Calculated properties

Crystal	Space group	System	Method	Remark	Result
F7 K1 Sc2	No. 65	Ba on the K site (Ba_K)	r2SCAN with HSE06 band edges	further charges may be stable; Its formation energy is below zero at every Fermi level, so either the crystal takes up this defect in bulk, or a competing phase that would limit it isn't listed	no. of unpaired e⁻ (charge +1) 0.00; no. of unpaired e⁻ (charge 0) 1
Br4 O1 W1	No. 79	interstitial H (Hᵢ)	r2SCAN+rVV10 with HSE06 band edges	-	no. of unpaired e⁻ (charge +1) 0.00; no. of unpaired e⁻ (charge 0) 1
In2 Mg2 Se5	No. 164	Mg on the In site (Mg_In)	r2SCAN+rVV10 with HSE06 band edges	-	no. of unpaired e⁻ (charge +1) 0.00; no. of unpaired e⁻ (charge 0) 1; no. of unpaired e⁻ (charge -1) 0.00
B1 Ga7 N8	No. 8	C on the N site (C_N), site 4b at 0.08 0.28 0.53	r2SCAN with HSE06 band edges	-	no. of unpaired e⁻ (charge +3) 0.00; no. of unpaired e⁻ (charge +1) 0.00; no. of unpaired e⁻ (charge 0) 1; no. of unpaired e⁻ (charge -1) 0.00
Al1 B1 Cu2 Se4	No. 82	Eu on the Cu site (Eu_Cu), site 2c at 0 0.5 0.25	r2SCAN with HSE06 band edges	further charges may be stable	no. of unpaired e⁻ (charge +1) 7; no. of unpaired e⁻ (charge 0) 8
Al1 In3 Sb4	No. 121	missing Al atom (V_Al)	r2SCAN+rVV10 with HSE06 band edges	-	no. of unpaired e⁻ (charge 0) 1; no. of unpaired e⁻ (charge -2) 1; no. of unpaired e⁻ (charge -3) 0.00
Mg3BiN	Pm-3m	Bi vacancy	r2SCAN with HSE06 band edges	-	no. of unpaired e⁻ (charge +3) 0.00; no. of unpaired e⁻ (charge +2) 1; no. of unpaired e⁻ (charge +1) 0.00
La6WO12	R-3	Cl on O's site, site 18f at 0.04 0.86 0.89	r2SCAN with HSE06 band edges	-	no. of unpaired e⁻ (charge +1) 0.00; no. of unpaired e⁻ (charge 0) 1
Mg1 O8 Zn7	No. 156	Ce on the Zn site (Ce_Zn), site 1b at 1/3 2/3 0.5	r2SCAN with HSE06 band edges	further charges may be stable	no. of unpaired e⁻ (charge +2) 0.00; no. of unpaired e⁻ (charge +1) 1
Cd3 Mg2 Se5	No. 119	Li on the Cd site (Li_Cd), site 4e at 0 0 0.2	r2SCAN+rVV10 with HSE06 band edges	further charges may be stable	no. of unpaired e⁻ (charge 0) 1; no. of unpaired e⁻ (charge -1) 0.00
K2TiO3	Cmcm	K vacancy	r2SCAN with HSE06 band edges	further charges may be stable	no. of unpaired e⁻ (charge 0) 1; no. of unpaired e⁻ (charge -1) 0.00
ScIn(BO3)2	R-3	Zr on Sc's site	r2SCAN with HSE06 band edges	further charges may be stable	no. of unpaired e⁻ (charge +1) 0.00; no. of unpaired e⁻ (charge 0) 1
Ba2 Ca1 O6 U1	No. 12	La on the Ca site (La_Ca)	r2SCAN with HSE06 band edges	further charges may be stable	no. of unpaired e⁻ (charge +1) 0.00; no. of unpaired e⁻ (charge 0) 1
tetragonal LaOF	No. 129	Hf on the La site (Hf_La)	r2SCAN with HSE06 band edges	-	no. of unpaired e⁻ (charge +1) 0.00; no. of unpaired e⁻ (charge 0) 1; no. of unpaired e⁻ (charge -1) 0.00
Y2TeSe2	Immm	Zr on Y's site	r2SCAN+rVV10 with HSE06 band edges	further charges may be stable	no. of unpaired e⁻ (charge +1) 0.00; no. of unpaired e⁻ (charge 0) 1
Cu1 Ge1 In1 Se4	No. 82	missing Se atom (V_Se)	r2SCAN+rVV10 with HSE06 band edges	-	no. of unpaired e⁻ (charge +2) 0.00; no. of unpaired e⁻ (charge 0) 0.00; no. of unpaired e⁻ (charge -1) 1; no. of unpaired e⁻ (charge -2) 0.00
ternary skutterudite Ge₃Ir₂S₃	-	missing S atom (V_S), site 18f at 0.03 0.19 0.83	r2SCAN with HSE06 band edges	further charges may be stable	no. of unpaired e⁻ (charge 0) 0.00; no. of unpaired e⁻ (charge -1) 1
Ca4 N4 Ti1	No. 2	Ti on the Ca site (Ti_Ca), site 2i at 0.26 0.77 0.52	r2SCAN with HSE06 band edges	further charges may be stable	no. of unpaired e⁻ (charge +2) 0.00; no. of unpaired e⁻ (charge +1) 1
Bi1 O4 Ta1	No. 52	O self-interstitial (Oᵢ)	r2SCAN with HSE06 band edges	-	no. of unpaired e⁻ (charge +2) 0.00; no. of unpaired e⁻ (charge +1) 1; no. of unpaired e⁻ (charge 0) 0.00; no. of unpaired e⁻ (charge -2) 0.00
Ge3 O8 Si1	No. 154	O self-interstitial (Oᵢ)	r2SCAN with HSE06 band edges	-	no. of unpaired e⁻ (charge +2) 2; no. of unpaired e⁻ (charge +1) 1; no. of unpaired e⁻ (charge 0) 0.00; no. of unpaired e⁻ (charge -1) 1; no. of unpaired e⁻ (charge -2) 0.00
pyrite PtP₂	-	missing P atom (V_P)	r2SCAN with HSE06 band edges	-	no. of unpaired e⁻ (charge +1) 0.00; no. of unpaired e⁻ (charge 0) 1; no. of unpaired e⁻ (charge -3) 2
Ag8 Ge1 S6	No. 33	S on the Ge site (S_Ge)	r2SCAN with HSE06 band edges	further charges may be stable	no. of unpaired e⁻ (charge +2) 0.00; no. of unpaired e⁻ (charge +1) 1; no. of unpaired e⁻ (charge 0) 0.00
Ba5 N6 Si2	No. 19	missing Si atom (V_Si), site 4a at 0.19 0.38 0.15	r2SCAN with HSE06 band edges	-	no. of unpaired e⁻ (charge +4) 0.00; no. of unpaired e⁻ (charge +2) 0.00; no. of unpaired e⁻ (charge +1) 1
Bi1 F5	No. 87	Sn on the Bi site (Sn_Bi)	r2SCAN+rVV10 with HSE06 band edges	-	no. of unpaired e⁻ (charge +1) 0.00; no. of unpaired e⁻ (charge 0) 1; no. of unpaired e⁻ (charge -1) 0.00